First-principles data

HSE06 run on Pd2AuCuSn4, (10-10) thin film, around 11 angstroms thick, outermost tin swapped out for indium finished: work function = 3.97 eV